crystal	symmetry	case	functional	work function [eV]
Cu13Pt2(010) slab	P-1	10.7 Å slab	SG4	4.6